{"compound": "PbTiO3 perovskite", "system": "(001)-oriented film under -3% biaxial strain, space group P4mm, pseudocubic setting with a ≤ b", "method": "PBEsol on r2SCAN+rVV10 geometries", "remark": "not checked against measurements; functionals give different forms of the perovskite cell", "mean Pb Born charge Z* parallel to a [e]": 3.73, "mean Born charge of lead in the b direction [e]": 3.73, "mean Born effective charge Z*cc of Pb [e]": 3.43, "mean Ti Born charge Z* parallel to a [e]": 6.02, "mean Born charge of titanium in the b direction [e]": 6.02, "mean Born effective charge Z*cc of Ti [e]": 5.09}